[r2SCAN+rVV10//rev-vdW-DF2] HCOOH* dissociation into CHOH* + O* on the Mo(321) surface at an acac coverage of 1.8 nm⁻², 1.67 nm² cell, acac: acetylacetonate (remark: the same calculation in rev-vdW-DF2 missed its lab check on clean surfaces' barriers; the layer has a lower arrangement that the search missed; any barrier to entering the layer is left out): transition-state level on the energy profile, with the gas-phase reactant as zero = -1.40 eV
[optB88-vdW//rev-vdW-DF2] reaction RuCp2* → Ru(Cp)* + (Cp)* on Ru(10-15) precovered with 8.9 CO per nm², 1.69 nm² surface supercell (remark: the same calculation in rev-vdW-DF2 missed its lab check on clean surfaces' barriers; the saddle has no imaginary mode on a rigid slab; any barrier to entering the layer is left out): transition-state level on the energy profile, with the gas-phase reactant as zero = -0.60 eV